Simulation summary

compound	case	functional	remark	initial-state O 1s core-level binding energy shift relative to the O average in the defect-free film [eV]	initial-state oxygen 1s core-electron binding energy minus that of the same atom without the defect [eV]
amorphous phase of In-Ga-Zn-O with 2:3:1 cation stoichiometry	O atom (bonded to 3 Ga; to 3 Ga and 1 Zn without the defect; 2.47 Å from the defect) at an O vacancy holding one H (charge -1; as H on metal; the missing O was bonded to 3 In and 1 Ga; nearest metals Ga at 2.0 Å, In at 2.3 Å, In at 2.3 Å, In at 2.4 Å and Ga at 2.8 Å)	r2SCAN	not checked against measurements; a learned potential made the glass; it may ionize in a larger cell; metals trap two of the electrons, and in HSE06 such forms are almost never as stable as charge +1; includes a lasting rearrangement of the glass; without the cell's charged background, about 0.2 eV higher per unit of positive charge; with the core hole its sign may differ	0.06	-0.25
amorphous phase of In-Ga-Zn-O with 3:1:1 cation stoichiometry	O atom (bonded to 3 In and 1 Zn; 3.62 Å from the defect) at interstitial H (charge +1; as a hydroxyl; nearest metals Zn at 2.4 Å, In at 2.6 Å, In at 2.7 Å, In at 2.8 Å and In at 3.4 Å)	r2SCAN	not checked against measurements; a learned potential made the glass; without the cell's charged background, about 0.2 eV higher per unit of positive charge; with the core hole its sign may differ	0.31	0.06